Computed values

Calculations on rhombohedral Pb5Cu2Se6 (lead copper selenide) (No. 166) with HSEsol yield a ΔE_f of -0.5 eV per atom.
With r²SCAN+U, we obtain for triclinic Nd4NiMn3O12 (neodymium nickel manganese oxide) (No. 2) a ΔE_f of -2.9 eV per atom.
With r2SCAN meta-GGA, we obtain for orthorhombic Cu13Al2SnS16 (copper aluminum tin sulfide) (No. 25) a ΔE_f of -0.5 eV per atom.
With GGA-PBEsol, we obtain for rhombohedral CsHo2Te3 (cesium holmium telluride) (No. 160) a ΔE_f of -1.4 eV per atom.
With HSE06+D3, we obtain for rhombohedral MgGa2Te4 (magnesium gallium telluride) (No. 166) a ΔE_f of -0.5 eV per atom.
With r²SCAN+rVV10, we obtain for trigonal WB2S4 (No. 143) a ΔE_f of -0.7 eV per atom.
Calculations on orthorhombic BaMg2Si2O7 (No. 62) with r2SCAN meta-GGA yield a ΔE_f of -3.1 eV per atom.
With r²SCAN+rVV10, we obtain for Cu2InSbS4 (Cm) a ΔE_f of -0.5 eV per atom.
With GGA-PBEsol, we obtain for Rb3Zn4As4Br (P4/mmm) a ΔE_f of -0.5 eV per atom.
With r²SCAN+rVV10, we obtain for orthorhombic potassium vanadium trioxide (No. 57) a ΔE_f of -2.6 eV per atom. When it is measured, the formation enthalpy is -1170 kJ/mol (orthorhombic).
With r2SCAN meta-GGA, we obtain for tetragonal KLa2Sc2Ru2As2O5 (No. 139) a ΔE_f of -2.6 eV per atom.
With r2SCAN meta-GGA, we obtain for tetragonal Cd2AuAlS4 (cadmium gold aluminum sulfide) (No. 121) a ΔE_f of -0.8 eV per atom.
With r2SCAN meta-GGA, we obtain for TiZnGe (Cmcm) a ΔE_f of -0.3 eV per atom.
Calculations on cubic TiW3N4 (titanium tungsten nitride) (No. 221) with r2SCAN meta-GGA yield a ΔE_f of -0.3 eV per atom.
Calculations on hexagonal Mg2WMoN4 (magnesium tungsten molybdenum nitride) (No. 187) with r2SCAN meta-GGA yield a ΔE_f of -1.1 eV per atom.
Calculations on cubic Zn3CoTe4 (zinc cobalt telluride) (No. 215) with r²SCAN+rVV10 yield a ΔE_f of -0.4 eV per atom.
Calculations on trigonal GaAl3P4 (gallium aluminum phosphide) (No. 156) with r²SCAN+rVV10 yield a ΔE_f of -0.7 eV per atom.
Calculations on hexagonal Mo-Zn compound MoZn2 (No. 194) with r2SCAN meta-GGA yield a ΔE_f of 0.0 eV per atom.
Calculations on orthorhombic K2BaBeI6 (potassium barium beryllium iodide) (No. 36) with r2SCAN meta-GGA yield a ΔE_f of -1.5 eV per atom.
Calculations on triclinic Re2SeS3 (No. 2) with vdW-DF-cx yield a ΔE_f of -0.6 eV per atom.
Calculations on monoclinic MgPt3O6 (magnesium platinum oxide) (No. 12) with HSE06 hybrid DFT yield a ΔE_f of -0.8 eV per atom.
With r2SCAN meta-GGA, we obtain for triclinic K3Pb5ThF17 (potassium lead thorium fluoride) (No. 1) a ΔE_f of -3.0 eV per atom.
With r2SCAN meta-GGA, we obtain for rhombohedral Lu2Sc2SiBiTe2 (No. 166) a ΔE_f of -1.1 eV per atom.
With r2SCAN meta-GGA, we obtain for rhombohedral CaMo6S8 (calcium molybdenum sulfide) (No. 148) a ΔE_f of -1.0 eV per atom.
With HSE06+D3, we obtain for rhombohedral Na4Sn2Sb2IBr (No. 160) a ΔE_f of -0.8 eV per atom.
Calculations on rhombohedral Mg3H2O2 (No. 166) with r²SCAN+rVV10 yield a ΔE_f of -1.8 eV per atom.
With r2SCAN meta-GGA, we obtain for orthorhombic ReMnB2 (rhenium manganese boride) (No. 38) a ΔE_f of -0.4 eV per atom.
With r2SCAN meta-GGA, we obtain for hexagonal Li-Cu compound LiCu (No. 191) a ΔE_f of 0.1 eV per atom.
Calculations on rhombohedral Cs3P7 (cesium phosphide) (No. 146) with r²SCAN+rVV10 yield a ΔE_f of -0.5 eV per atom.
Calculations on tetragonal CsKPdC2 (cesium potassium palladium carbide) (No. 92) with r2SCAN meta-GGA yield a ΔE_f of 0.0 eV per atom.
With r2SCAN meta-GGA, we obtain for hexagonal Y2BeSi3 (yttrium beryllium silicide) (No. 191) a ΔE_f of -0.7 eV per atom.
With r²SCAN+D4, we obtain for rhombohedral Cd2TeI2 (No. 166) a ΔE_f of -0.6 eV per atom.